α-CsCl: theory against experiment

C44: calculated: PBEsol 9.02 GPa; BEEF-vdW 4 GPa; PBE 4.92 GPa; r2SCAN+D3 10.6 GPa; revPBE+D3 5.9 GPa; HSE06 5.9 GPa; vdW-DF3-opt2 11.2 GPa; r2SCAN 9.2 GPa; PBE+D3 7.7 GPa; vdW-DF2 8.1 GPa; vdW-DF-cx 10.5 GPa; LDA 13.84 GPa; PET-OMAD-S (machine-learned potential) 8.65 GPa; PBE0 6.1 GPa | lab: 8 GPa (CsCl structure, single crystal, 298 K, adiabatic, ultrasonic)
Bulk modulus: calculated: revTPSS 15.1 GPa; PET-OMAD, Reuss's bound at 300 K, on a structure that the potential relaxed and DFT didn't 14 GPa; vdW-DF2 18.4 GPa; LDA 24.87 GPa; PBE 14.45 GPa; RPA, on the r2SCAN+rVV10 structure 20.2 GPa; SCAN 22 GPa; PET-OMAD-S (machine-learned potential) 18.02 GPa; BLYP 12.2 GPa; r2SCAN 18.4 GPa; r2SCAN+D4 19.1 GPa; PBEsol 18.56 GPa; HSE06 15.6 GPa; PBE0 15.7 GPa | lab: 17.3 GPa (CsCl structure, 300 K)
Formation energy: calculated: optB88-vdW -2.257 eV/atom; revPBE+D3 -2.119 eV/atom; PBEsol -2.007 eV/atom; BLYP -1.991 eV/atom; r2SCAN -2.242 eV/atom; PBE -1.963 eV/atom; vdW-DF3-opt2 -2.18 eV/atom; PBE+D3 -2.179 eV/atom; HSEsol -2.102 eV/atom; LDA -2.184 eV/atom; PBE0 -2.076 eV/atom; BEEF-vdW -2.121 eV/atom; HSE06 -2.055 eV/atom; r2SCAN+rVV10 -2.341 eV/atom | lab: -106.6 kcal/mol, or -2.311 eV/atom (formation enthalpy, 298 K)